Within HSE06 on r²SCAN geometries, an O atom (neighbours In at 2.04 Å (which has 5 O), In at 2.10 Å (5 O), In at 2.10 Å (5 O); 3.03 Å from the defect) at an O vacancy (charge +2; the missing O was bonded to 4 In and 1 Zn; nearest metals Zn at 2.3 Å, In at 2.4 Å, In at 2.4 Å, In at 2.5 Å and In at 2.8 Å) in amorphous In-Zn oxide (In:Zn = 2:1) (remark: such values missed their lab check; a learned potential made the glass; includes a lasting rearrangement of the glass) is found to have a C_Q(¹⁷O) of 4.15 MHz and an electric field gradient asymmetry parameter of 0.33. the transition state for diffusion of H into the Si-terminated MnP-type RhSi(011) surface (axes b < a < c, the most weakly bound atom of an adsorbed layer of 10.1 H atoms/nm² (8 per cell), with the others left on the surface, between its most stable site up to 2.15 Å deep and that 2.15 to 4.3 Å deep) was studied in rev-vdW-DF2, where its frequency ν of the softer of the two H vibrations perpendicular to the diffusion path, host held fixed equals 521 cm-1 and its frozen-host vibration frequency of the hydrogen atom for the harder of its two modes transverse to the path equals 1704 cm-1.